## tetragonal Zn2TeS (P-4m2)
r2SCAN+rVV10 results
electrons' distance to the next band at their edge: 1.63 eV
holes' least distance to the next band, among the states near their edge: 0.00 eV
hole mass in the lightest direction: 0.37 mₑ
hole mass in the heaviest direction: 0.76 mₑ
distance from the holes' edge to the other spin's: 0.00 eV
holes' distance to the next band at their edge: 0.00 eV

## RbCdGeAs2 (P-1)
r2SCAN+rVV10 results
electrons' distance to the next band at their edge: 0.50 eV
holes' least distance to the next band, among the states near their edge: 0.30 eV
hole mass in the lightest direction: 0.39 mₑ
hole mass in the heaviest direction: 18.78 mₑ
distance from the holes' edge to the other spin's: 0.00 eV
holes' distance to the next band at their edge: 0.49 eV

## orthorhombic CsIn3O5 (Pnma)
r2SCAN results
electrons' distance to the next band at their edge: 1.17 eV
holes' least distance to the next band, among the states near their edge: 0.00 eV
hole mass in the lightest direction: 7.18 mₑ
hole mass in the heaviest direction: 15.89 mₑ
distance from the holes' edge to the other spin's: 0.00 eV
holes' distance to the next band at their edge: 0.04 eV

## trigonal Sn2Sb2Te4S (P-3m1)
r2SCAN+rVV10 results
electrons' distance to the next band at their edge: 0.28 eV
holes' least distance to the next band, among the states near their edge: 0.61 eV
hole mass in the lightest direction: 0.08 mₑ
hole mass in the heaviest direction: 0.19 mₑ
distance from the holes' edge to the other spin's: 0.00 eV
holes' distance to the next band at their edge: 0.79 eV

## tetragonal Li2ZnSiSe4 (I-42m)
r2SCAN+rVV10 results
electrons' distance to the next band at their edge: 0.61 eV
holes' least distance to the next band, among the states near their edge: 0.40 eV
hole mass in the lightest direction: 0.79 mₑ
distance from the holes' edge to the other spin's: 0.00 eV
holes' distance to the next band at their edge: 0.43 eV

## orthorhombic Rb2AlH2F3 (Cmmm)
r2SCAN results
electrons' distance to the next band at their edge: 2.10 eV
holes' least distance to the next band, among the states near their edge: 0.93 eV
hole mass in the lightest direction: 1.76 mₑ
hole mass in the heaviest direction: 6.18 mₑ
distance from the holes' edge to the other spin's: 0.00 eV
holes' distance to the next band at their edge: 1.41 eV

## orthorhombic Sr2PdO3 (Immm)
r2SCAN+rVV10 results
electrons' distance to the next band at their edge: 2.96 eV
holes' least distance to the next band, among the states near their edge: 0.05 eV
hole mass in the lightest direction: 0.64 mₑ
distance from the holes' edge to the other spin's: 0.00 eV
holes' distance to the next band at their edge: 0.39 eV

## trigonal SrAs2O6 (P-31m)
r2SCAN results
electrons' distance to the next band at their edge: 1.78 eV
holes' least distance to the next band, among the states near their edge: 0.01 eV
hole mass in the lightest direction: 6.22 mₑ
hole mass in the heaviest direction: 6.72 mₑ
distance from the holes' edge to the other spin's: 0.00 eV
holes' distance to the next band at their edge: 0.19 eV

## monoclinic ScIn2Cl5 (C2/c)
r2SCAN+rVV10 results
electrons' distance to the next band at their edge: 0.17 eV
holes' least distance to the next band, among the states near their edge: 0.04 eV
hole mass in the lightest direction: 0.95 mₑ
hole mass in the heaviest direction: 5.39 mₑ
distance from the holes' edge to the other spin's: 0.00 eV
holes' distance to the next band at their edge: 0.18 eV

## svabite (calcium arsenate fluoride)
r2SCAN results
electrons' distance to the next band at their edge: 1.57 eV
holes' least distance to the next band, among the states near their edge: 0.00 eV
hole mass in the lightest direction: 23.30 mₑ
hole mass in the heaviest direction: 25.47 mₑ
distance from the holes' edge to the other spin's: 0.00 eV
holes' distance to the next band at their edge: 0.08 eV

## orthorhombic SrSnO3 (Pnma)
r2SCAN results
electrons' distance to the next band at their edge: 3.16 eV
holes' least distance to the next band, among the states near their edge: 0.00 eV
hole mass in the lightest direction: 1.93 mₑ
hole mass in the heaviest direction: 2.35 mₑ
distance from the holes' edge to the other spin's: 0.00 eV
holes' distance to the next band at their edge: 0.00 eV

## cubic In3Al5O12 (Ia-3d)
r2SCAN results
electrons' distance to the next band at their edge: 2.04 eV
holes' least distance to the next band, among the states near their edge: 0.00 eV
hole mass in the lightest direction: 14.11 mₑ
hole mass in the heaviest direction: 14.11 mₑ
distance from the holes' edge to the other spin's: 0.00 eV
holes' distance to the next band at their edge: 0.05 eV

## orthorhombic V2O5 (vanadium pentoxide) (Pnma)
r2SCAN+rVV10 results
electrons' distance to the next band at their edge: 0.07 eV
holes' least distance to the next band, among the states near their edge: 0.00 eV
hole mass in the lightest direction: 3.35 mₑ
hole mass in the heaviest direction: 7.85 mₑ
distance from the holes' edge to the other spin's: 0.00 eV
holes' distance to the next band at their edge: 0.00 eV

## orthorhombic Sr2Sb2O7 (strontium pyroantimonate) (Imma)
r2SCAN results
electrons' distance to the next band at their edge: 3.27 eV
holes' least distance to the next band, among the states near their edge: 0.11 eV
hole mass in the lightest direction: 1.34 mₑ
hole mass in the heaviest direction: 6.40 mₑ
distance from the holes' edge to the other spin's: 0.00 eV
holes' distance to the next band at their edge: 0.38 eV

## wurtzite AlN (P63mc)
r2SCAN results
electrons' distance to the next band at their edge: 2.65 eV
holes' least distance to the next band, among the states near their edge: 0.13 eV
hole mass in the lightest direction: 0.42 mₑ
hole mass in the heaviest direction: 3.67 mₑ
distance from the holes' edge to the other spin's: 0.00 eV
holes' distance to the next band at their edge: 0.23 eV

## orthorhombic perovskite strontium plumbate
r2SCAN results
electrons' distance to the next band at their edge: 2.31 eV
holes' least distance to the next band, among the states near their edge: 0.00 eV
hole mass in the lightest direction: 0.89 mₑ
hole mass in the heaviest direction: 1.80 mₑ
distance from the holes' edge to the other spin's: 0.00 eV
holes' distance to the next band at their edge: 0.07 eV

## orthorhombic Hf(SO4)2 (hafnium sulfate) (Pnma)
r2SCAN+rVV10 results
electrons' distance to the next band at their edge: 0.04 eV
holes' least distance to the next band, among the states near their edge: 0.00 eV
hole mass in the lightest direction: 3.63 mₑ
hole mass in the heaviest direction: 17.27 mₑ
distance from the holes' edge to the other spin's: 0.00 eV
holes' distance to the next band at their edge: 0.06 eV

## rhombohedral Lu2SiI2 (R-3m)
r2SCAN results
electrons' distance to the next band at their edge: 2.80 eV
holes' least distance to the next band, among the states near their edge: 0.00 eV
hole mass in the lightest direction: 0.55 mₑ
hole mass in the heaviest direction: 28.08 mₑ
distance from the holes' edge to the other spin's: 0.00 eV
holes' distance to the next band at their edge: 0.00 eV

## orthorhombic Sr2OI2 (Ibam)
r2SCAN+rVV10 results
electrons' distance to the next band at their edge: 1.41 eV
holes' least distance to the next band, among the states near their edge: 0.01 eV
hole mass in the lightest direction: 0.85 mₑ
hole mass in the heaviest direction: 4.00 mₑ
distance from the holes' edge to the other spin's: 0.00 eV
holes' distance to the next band at their edge: 0.41 eV